DFT results

At the PET-OMat-S+D3(BJ) (machine-learned potential) level, C2H7ClN4O5 (No. 14) (at 4 GPa) shows an atomic volume of 8.3 Å3/atom.

At the DFT-PBEsol level, TiNi2Al5 (No. 10) shows a density of states within about 0.2 eV of the Fermi energy of 0.610 states/eV per atom, a VRH shear modulus G of 55.65 GPa, a Hill-averaged Young's modulus of 145.3 GPa, a polycrystalline Poisson's ratio ν (Hill average) of 0.306, a longitudinal sound velocity v_l (polycrystalline) of 6.676 km/s and a transverse wave speed c_T in a polycrystalline solid of 3.531 km/s.

At the DFT-PBEsol level, Ba3SrTa2O9 (No. 164) shows a VRH shear modulus G of 50.92 GPa, a Hill-averaged Young's modulus of 130.7 GPa, a C11 of 209.2 GPa, a C12 of 75.60 GPa and a C13 of 73.04 GPa.

According to vdW-DF3-opt2, NiTa2Ge2 (No. 12) has a computed bandgap energy of 0.00 eV.

According to MEAM (force field), MnCoNi2 (Pmmm) has a VRH shear modulus G of 72.23 GPa, a Hill-averaged Young's modulus of 191.4 GPa, a polycrystalline Poisson's ratio ν (Hill average) of 0.325, a longitudinal sound velocity v_l (polycrystalline) of 5.726 km/s, a transverse wave speed c_T in a polycrystalline solid of 2.918 km/s and a θ_D from elastic constants of 433.6 K.

According to DFT (r2SCAN), disilver selenide (No. 224) has a C11 of 41.19 GPa, a C12 of 41.94 GPa and a C44 of -1.56 GPa.

According to EV93, Ta2Cr2AlC3 (P63/mmc) has a density of states within about 0.4 eV of the Fermi energy of 0.362 states/eV per atom, a spin polarization P close to the Fermi level of 10.67 % and a highest spin magnetic moment among all atomic sites of 1.451 Bohr magnetons.

At the DFT (r2SCAN) level, Hf5C4As (No. 71) shows a density of states within about 0.2 eV of the Fermi energy of 0.155 states/eV per atom, a VRH shear modulus G of 156.6 GPa, a Hill-averaged Young's modulus of 375.6 GPa, a polycrystalline Poisson's ratio ν (Hill average) of 0.199, a longitudinal sound velocity v_l (polycrystalline) of 5.868 km/s and a transverse wave speed c_T in a polycrystalline solid of 3.596 km/s.

According to PET-OMAD-S+D3(BJ) (machine-learned potential), Li2AlBSe4 (No. 82) has an atomic volume of 19.4 Å3/atom.

According to optB88-vdW, CaSe2 (No. 15) has a VRH shear modulus G of 20.54 GPa, a Hill-averaged Young's modulus of 53.56 GPa, a polycrystalline Poisson's ratio ν (Hill average) of 0.304, a longitudinal sound velocity v_l (polycrystalline) of 4.160 km/s and a transverse wave speed c_T in a polycrystalline solid of 2.208 km/s.

At the PBEsol+SOC level, TiTa4Fe5 (No. 123) ((001) biaxial strain, ε = -2.4%) shows a net spin moment of 0.34 μ_B/atom.

At the SevenNet-0 (machine-learned potential) level, CsRb2RhO4 (I-4m2) shows a lowest zone-centre optic mode frequency (negative when imaginary) of -50.33 cm-1.

At the PET-OMat-S+D3(BJ) (machine-learned potential) level, Ta3NbO10 (No. 8) ((001) in-plane biaxial strain of +1.6%, no out-of-plane cell relaxation) shows an energy relative to the unstrained structure of 11.98 meV per atom and an average in-plane stress (σ_xx + σ_yy)/2 (tensile > 0) of 8.238 GPa.

At the hybrid DFT (HSE06) level, InGa6P4Sb3 (No. 8) (+1% axial strain in the [010] direction) shows a lowest photon energy hν with α ≥ 10 μm⁻¹ of 2.275 eV, a R at 589 nm of 35.45 %, a n(589 nm) of 3.910, an extinction coefficient κ (λ = 589 nm) of 0.346, a n(193 nm) of 1.353 and an extinction coefficient κ (λ = 193 nm) of 2.817.

According to r²SCAN+D3(BJ), ZrRe3S5Te3 (P3m1) has a theoretical density of 7.736 g cm⁻³, a mean nearest-neighbour distance of 2.512 angstrom, an a-axis length of 3.415 angstrom, a lattice parameter c of 25.35 angstrom and a ⟨d_NN⟩ (Re site, 6-fold coordination) of 2.503 angstrom.

At the PET-OMat-S (machine-learned potential) level, Nb5MoCo4 (No. 123) ((001) biaxial strain, ε = -1.5%) (remark: doubtful: it relaxed to a cell whose proportions differ from the given one's by over 8%) shows an atomic volume of 15.1 Å3/atom.